[PBEsol] wurtzite GaN with Sc on 33.3% of the cation sites, with the dopants filling adjacent basal planes in turn, stress-free, Ga32Sc16N48 cell (remark: not checked against measurements): k_t² = 3.0 %
[LAK] oxygen vacancy in TiN(001)/a-ZrO2/TiN(001) stack with 5.2 extra O atoms per nm², 4-fold Zr-coordinated site in a-ZrO2, 5.9 Å from the electrode's outermost plane at interface 2, 8.6×10¹³ cm⁻² (remark: one site in one model; includes a wider rearrangement of the stack; a lone defect's would differ; not checked against measurements): ΔE_f at the gate-electrode Fermi level, O2 molecules as reference = 3.45 eV, E_scav of this O onto an interior N site of the electrode, that N pushed towards or into the interface (negative = favourable) = 3.49 eV, scavenging energy for moving this site's O into an existing N vacancy in the electrode (negative = favourable) = -1.17 eV, segregation energy of this site's O to the nearer interface (negative = segregation favored) = 1.70 eV
[transition-state theory on ωB97M-V//r2SCAN+rVV10] amorphous HfO2 surface with an OH density of 6.7 nm⁻², reaction [C5H9O2]* + Hf(NMe2)4 → NMe2* + [C5H9O2]Hf(NMe2)3* (Hf(NMe2)4 = tetrakis(dimethylamido)hafnium) at a full inhibitor layer of pivalic acid (bound by tBuCOOH + OH* → C5H9O2* + H2O; 3.3 per nm²), 1.19 nm² surface unit cell, gas-phase pressure of 10 Pa (remark: not checked against measurements; a chelated product may be lower; a higher saddle may lie on the way; a product has no bond to the surface, and might desorb; an unconfirmed saddle; one patch of a glass that a learned potential made; with estimated vibrations): log10 of the backward rate constant (s⁻¹) at 250 °C = 5.9
[r2SCAN+rVV10] SiH3 adsorbed on Ru(0001) precovered with 1 ML H in fcc hollows, non-dissociative adsorption, θ = 0.99 nm⁻² (remark: a bond of the surface opens): surface distortion energy = 1.29 eV, adsorbate strain energy (distortion/interaction analysis) = 0.57 eV, interaction energy of the deformed adsorbate and surface = -3.81 eV, nonlocal dispersion contribution to the adsorption energy = -0.25 eV, change in vibrational zero-point energy (ZPE) due to adsorption = 0.12 eV, highest harmonic wavenumber of the adsorbate = 2178 cm⁻¹
[scalar-relativistic r2SCAN] pair of neutral S and Kr atoms in vacuum, interaction energy as a fraction of the bare internuclear repulsion, lowest state identified (remark: not checked against measurements): ratio of the interatomic potential to the unscreened nuclear Coulomb repulsion at 3 Å = 2.57e-05, ratio of the interatomic potential to the unscreened nuclear Coulomb repulsion at 3.25 Å = 2.74e-06
[r2SCAN] zinc-blende ZnS, S monovacancy (VS), charge-state-specific ground-state geometry (remark: not checked against measurements): trap level E_t − E_v (0/−1) = 2.51 eV, shift per unit pressure of the (0/-1) defect level measured from the valence band edge, E_T − E_V = -32 meV/GPa, pressure coefficient of the depth of the (0/-1) charge transition level below the conduction band edge = 90 meV/GPa
[scalar-relativistic r2SCAN] pair of neutral Pd and Sn atoms in vacuum, different orbitals for different spins, lowest state found: excess of α over β electrons at an interatomic distance of 1.5 Å = 2, excess of α over β electrons at an interatomic distance of 1.6 Å = 0.00, excess of α over β electrons at an interatomic distance of 1.8 Å = 0.00, excess of α over β electrons at an interatomic distance of 2 Å = 0.00, excess of α over β electrons at an interatomic distance of 2.2 Å = 0.00
[r2SCAN+rVV10] α-cristobalite SiO2(101) with 4.9 single silanols per nm², Si atom (in C3H9NSi; bonded to N and C, and to O of the surface) of the adsorbed product of the step O-SiMe2(NMe2)* + H → O-SiMe(NMe2)* + CH4 (earlier: SiMe2(NMe2)2 binds at O-H and loses NMe2 as HNMe2), coverage 0.61 per nm² (remark: the product may have lower forms): Si–N bond length = 1.76 Å, Si–C bond length = 1.86 Å, Si(adsorbate)-O(surface) bond distance = 1.64 Å, height z (z = 0 at the top heavy atom of the adsorbate-free surface) = 1.6 Å
[B2GP-PLYP-D3(BJ)//ωB97X-D3(BJ)] gas-phase dissociative electron attachment e⁻ + BMe2I → BMe2 + I⁻ (remark: not checked against measurements): thermodynamic energy threshold E_thr at 0 K = 0.74 eV
[optB88-vdW//r2SCAN+rVV10] amorphous Al2O3 slab terminated by 7.2 F per nm², (dimethylamino)trimethylsilane adsorbed, 1.11 nm² supercell (remark: not checked against measurements; one patch of a glass that a learned potential made; the slab has a lower form): ΔE_ads for the molecularly adsorbed state (negative = stable) = -2.03 eV
[r2SCAN+rVV10] bare Rh(111) slab, surface Rh atom (bonded to 9 Rh, and to 2 C of the adsorbate; 0.1 Å above the adsorbate-free surface's top heavy atom; one of 2 alike) beside intact adsorbed pyridine, at a coverage of 1.01/nm²: minimum Rh–Rh bond length = 2.63 Å, longest Rh–Rh bond length = 2.85 Å, shortest Rh–C bond length to the adsorbate = 2.17 Å, longest Rh–C bond length to the adsorbate = 2.18 Å
[harmonic transition-state theory on rev-vdW-DF2] AlH(a) → Al(a) + H(a) dissociation step on the Co(0001) facet (remark: this method missed its lab check on barriers; the saddle is mainly another motion than the bond's breaking): log10(k_f/s⁻¹) at 200 °C = 6.0, log10(k_f/s⁻¹) at 300 °C = 7.2, log10(k_f/s⁻¹) at 400 °C = 8.0, lg(k_rev/s⁻¹) at 300 °C, site-normalised, unit coverages = 6.6
[ωB97X-D3(BJ)] gaseous WBr⁺, quintet, cation of: tungsten monobromide: Hirshfeld charge on W = 0.85 e, Hirshfeld charge on Br = 0.14 e, Hirshfeld spin population on the W atom = 3.93, Hirshfeld spin population on the Br atom = 0.07
[optB88-vdW//rev-vdW-DF2] the reaction TiF4* + Si* → TiF3* + SiF* on Si-terminated C54-TiSi2(111) (remark: the same calculation in rev-vdW-DF2 missed its lab check; the surface itself rearranges; the saddle is only one stage's, and another may be higher; DFT didn't follow the whole path): reaction barrier referenced to the separately adsorbed reactants = 0.40 eV
[optB88-vdW//rev-vdW-DF2] reaction HBr* → Br* + H* on Si-terminated ZrSi2(021) (axes c < a < b) (remark: the same calculation in rev-vdW-DF2 missed its lab check; the saddle is mainly another motion than the bond's breaking): activation barrier relative to the adsorbed reactant = 0.12 eV, E_TS relative to the gas-phase reactant = -0.23 eV
[PBE0-D3(BJ)/SMD//B3LYP-D4 with no outer waters] the aqueous conversion of [In(CHN4)(H2O)5]²⁺ (octahedral, singlet, ligand bound by 1 ring N) to [In(CH2N4)(OH)(H2O)4]²⁺ (octahedral, singlet, ligand bound by 1 ring N, protonated at ring N), balanced by liquid water; ligand, in any protonation state: tetrazolate (remark: not checked against measurements): standard free energy change ΔG° at 25 °C = 7.4 kJ/mol
[r2SCAN with HSE06 band edges + a polaron self-interaction correction] Si2CN4 (silicon carbodiimide nitride) in Aea2, B-on-Si substitution (BSi) (remark: the host's gap may be too narrow; this method missed its lab check): trap level E_t − E_v (0/−1) = 1.77 eV, trap depth E_c − E_t (0/−1) = 4.00 eV
[r2SCAN+rVV10//rev-vdW-DF2] *Ru(C2H5)Cl(CO)3 → *Ru(C2H4)Cl(CO)3 + *H on RuAl(100) (Al-terminated) (remark: the same calculation in rev-vdW-DF2 missed its lab check): activation barrier relative to the adsorbed reactant = 1.58 eV
[transition-state theory with Eckart tunneling on ωB97M-V//ωB97X-D3(BJ)] the gas-phase protolysis Mo(CH2CHCH2)Cp(CO)2 + CH3OH → Mo(CH2CHCH2)(CH3O)(CO)2 + CpH (remark: this method missed its lab check on rates; part of the path wasn't followed, so the barrier may be higher): high-pressure-limit log₁₀(reaction efficiency per collision) at 100 °C = -26.8, high-pressure-limit log₁₀(reaction efficiency per collision) at 200 °C = -22.2, high-pressure-limit log₁₀(reaction efficiency per collision) at 300 °C = -19.2, high-pressure-limit log₁₀(reaction efficiency per collision) at 400 °C = -17.1
[r2SCAN+rVV10] aluminum-doped ZrO2 in the polar Pca2_1 phase, Al on 6.25% of cation sites with compensating V_O on 1.56% of O sites, (111)-oriented film at -1% epitaxial strain, biaxial, one Zr30Al2O63 special quasirandom structure, uniform switching through the t-phase (remark: not checked against measurements; the polar phase is strongly distorted; the reversed state isn't stable): barrier to reach the tetragonal phase = 5.0 meV per formula unit
[RPBE//rev-vdW-DF2] step from cyclo[CCCH2CH2CH(O)CHCH2CH2]* and O* (initial state) to cyclo[CCCH2CH2CCH(O)CH2CH2]* and OH* (final state) on the Ir(211) facet (remark: not checked against measurements): energy change of the surface reaction, each species adsorbed on its own = 0.78 eV
[HSE06] diamond cubic silicon in Fd-3m, Ir at a substitutional site (IrSi), charge-state-specific ground-state geometry (remark: the spin is unsure): shift of the defect formation energy on -1.5% hydrostatic volume change, q = -1, Fermi level pinned at the valence band maximum = -40 meV, shift of the defect formation energy on +1.5% hydrostatic volume change, q = -1, Fermi level pinned at the valence band maximum = 37 meV, strain-induced change in formation energy of the defect in charge state -1 with the Fermi level at the valence band maximum, most favourable orientation, (001) biaxial strain of -2% = -366 meV, strain-induced change in formation energy of the defect in charge state -1 with the Fermi level at the valence band maximum, most favourable orientation, (001) biaxial strain of +2% = -268 meV, formation energy at -1% strain under [110] uniaxial stress relative to the unstrained crystal, charge state -1, energetically most favourable orientation, Fermi level at the valence band maximum = -140 meV, formation energy at +1% strain under [110] uniaxial stress relative to the unstrained crystal, charge state -1, energetically most favourable orientation, Fermi level at the valence band maximum = -145 meV
[optB88-vdW//rev-vdW-DF2] the reaction N2H4* + F* → NH2NH* + HF* on Mo(110) precovered with 7.1 F per nm², 1.12 nm² cell (remark: the same calculation in rev-vdW-DF2 missed its lab check on clean surfaces' barriers; the layer rearranges into a higher form than its reference, and a lower one may exist): reaction barrier referenced to the separately adsorbed reactants = 0.81 eV, E_TS(covered) − E_TS(clean), both relative to the gas phase = 0.21 eV
[a collision-limit estimate on r2SCAN-D4//PBE0-D3(BJ)] gas-phase reaction Fe(mmp)3 → Fe(mmp)2 + mmp, mmp: 1-methoxy-2-methyl-2-propoxo (remark: not checked against measurements): maximum possible log10 k∞ at 200 °C, k∞ in s⁻¹ = -9.5, maximum possible log10 k∞ at 300 °C, k∞ in s⁻¹ = -4.1, maximum possible log10 k∞ at 400 °C, k∞ in s⁻¹ = -0.3
[CCSD(T)//ωB97X-D3(BJ)] gas-phase dissociative electron attachment e⁻ + SbH2(OiPr) → SbH2⁻ + OiPr (remark: not checked against measurements): thermodynamic energy threshold E_thr at 0 K = 1.53 eV
[r2SCAN+rVV10] Pt(111) (clean surface), aniline adsorbed, 1.07 nm² supercell (remark: its electronic state is in doubt): supercell dipole moment change due to adsorption, positive when the positive end points to the vacuum = 0.91 e Å, change in work function upon adsorption = -1.54 eV, zero-point vibrational energy correction to E_ads = 0.01 eV, harmonic adsorption entropy at 250 °C and 1 bar = -221 J/(mol K)
[PBEsol on rescaled r2SCAN geometries (VASP)] AlN (aluminum nitride) in F-43m, interstitial He atom at an intrinsic stacking fault (ISF) on (111), in the q = 0 charge state (remark: not checked against measurements): segregation energy at the lowest-energy site in the fault (negative = bound) = -0.321 eV
[transition-state theory on ωB97M(2)//PBE0-D3(BJ)] gas-phase reaction Si(OMe)3(OiPr) → Si(OH)(OMe)3 + propene (remark: not checked against measurements): log10 k∞ (s⁻¹) at 200 °C = -14.3, log10 k∞ (s⁻¹) at 300 °C = -9.4, log10 k∞ (s⁻¹) at 400 °C = -5.9
[HSE06+rVV10 on r2SCAN+rVV10 geometries] one Cu atom on free-standing monolayer 1H-MoS2 with two S vacancies, one in each face and as close as they can be, at 6% biaxial tension (remark: not checked against measurements; leaving the opening costs more; this method shows no barrier at that structure): through-plane migration barrier across the sheet from the landing site = -0.04 eV
[HSE06+rVV10 on r2SCAN+rVV10 geometries] one silver atom on free-standing graphene with a six-atom hole (one ring) whose 6 rim atoms each carry one hydrogen atom (remark: not checked against measurements): through-plane migration barrier across the sheet from the landing site = 1.56 eV
[r2SCAN-D4//PBE0-D3(BJ)] the gas-phase reaction Ga(iPr-amd) + H2O → Ga(OH) + HiPr-amd, iPr-amd: N,N'-diisopropylacetamidinato (remark: not checked against measurements; the saddle lies below the separated products; the reactants first form a complex; the barrier from the reactants' complex may be much higher): enthalpy of activation, ΔH‡, at T = 298 K for a single step, with separated reactants as the zero of enthalpy = -28.2 kJ/mol
[HSE06] tetragonal barium titanate, Cr interstitial (Cr_{i}) (remark: the perfect host is probably unstable at 0 K; a lower state may be missing; this method missed its lab check on levels): luminescence band width at 300 K for capture of an electron by the defect with charge +3 = 0.71 eV